cubic Laves phase W2Hf (311) surface / DFT (r2SCAN) / surface energy: 3.23 J/m2
MgBa2C6O6N6 [R-3] / DFT (r2SCAN) / shear modulus: 35 GPa / Young's modulus: 89 GPa
NaSi2N3 [Cmc21] / r2SCAN+rVV10 / shear modulus: 125 GPa / Young's modulus: 310 GPa
Zr5BN4 (001) surface [I4/m] / DFT (r2SCAN) / work function: 2.62 eV
gamma2-Al8Mn5 (02-21) surface / DFT (r2SCAN) / surface energy: 1.53 J/m2
Th2Si3 [Imm2] / DFT (r2SCAN) / shear modulus: 46 GPa / Young's modulus: 119 GPa
In5Ir2Sr (010) surface [Immm] / DFT (r2SCAN) / surface energy: 0.78 J/m2
Fe3Ni2 [P4/mmm] / r2SCAN with spin-orbit coupling in second variation / orbital moment of the most magnetic atom in r2SCAN: 0.041 μB
AlYCO [P6_3mc] / derived from r2SCAN and from diffusion Monte Carlo on cohesion (with LDA's fixed nodes) / cohesive energy per volume by diffusion Monte Carlo: 0.481 eV/Å³
GaPt6Nb [P4/mmm] / DFT (r2SCAN) / formation energy: -0.60 eV/atom
SiICl2 [C2/m] / rev-vdW-DF2 / formation energy: -0.92 eV/atom
AgLiO2 (110) surface [P2_1/c] / DFT (r2SCAN) (remark: perhaps lowered by a distortion) / surface energy: 1.00 J/m2
NiCoCaSi2 [I-4m2] / DFT-PBEsol / logarithmic mean energy of the phonons that couple: 24.0 meV / product of λ and the phonons' mean square energy: 203 meV²
CaGa2SnN4 [I-42m] / DFT (r2SCAN) / formation energy: -0.47 eV/atom
Gd3Cu3Sb4 [I-43d] / DFT (r2SCAN) (remark: the magnetic order is undecided) / net magnetic moment: 0.70 μB/atom
Y2Ba3O5F2 [I4/mmm] / hybrid DFT (HSE06) / computed band gap: 5.22 eV
ZnAl2Se2S2 [C2] / r2SCAN+rVV10 / density: 3.66 g/cm³ / energy above competing phases: 18 meV/atom / cohesive energy: 4.04 eV/atom
HgSc3N (310) surface [Pm-3m] / DFT (r2SCAN) / work function: 3.07 eV
Pb4BiFeTi4O15 [Cmm2] / r2SCAN+U (remark: not an altermagnet) / spin polarisation of a current along its best direction: 0.00 % / largest altermagnetic splitting: 0.00 eV / mean altermagnetic splitting: 0.000 eV
Al2CTe (101) surface [I-42d] / r2SCAN+rVV10 / surface energy: 1.17 J/m2
Nd2Ti3O8Cl2 [Pbcn] / r2SCAN+rVV10 (remark: 4f moments left out) / net magnetic moment: 0.00 μB/atom
EuScGe [I4/mmm] / DFT (r2SCAN) / shear modulus: 37.8 GPa / Young's modulus: 91 GPa
perovskite GaDyO3 (100) surface / r2SCAN+U / surface energy: 1.48 J/m2
high-temperature hexagonal Al2BaO4 / r2SCAN+rVV10 / net magnetic moment: 0.00 μB/atom
Ag2BaO2 [P-3m1] / DFT (r2SCAN) / volume: 17.3 Å³/atom
AlVO4 [P-1] / hybrid DFT (HSE06) / formation energy: -2.72 eV/atom
NiCaAs2 [Cmcm] / DFT (r2SCAN) / formation energy: -0.77 eV/atom
AlLiO2 [Pna2_1] / DFT (r2SCAN) / density: 2.72 g/cm³ / energy above competing phases: 6 meV/atom / cohesive energy: 5.67 eV/atom; vs experiment: density 2.685 g/cm³ (β, orthorhombic)
Ni4Li3SbO8 (114) surface [I4/mmm] / DFT (r2SCAN) (remark: may be polar) / surface energy: 1.47 J/m2
Y3PSe2 [Immm] / DFT (r2SCAN) / volume: 23.6 Å³/atom
SnMg2 (30-32) surface [P-62m] / DFT (r2SCAN) / ionization energy: 3.89 eV
GaCo5Y5 [Cmcm] / DFT (r2SCAN) / net magnetic moment: 0.00 μB/atom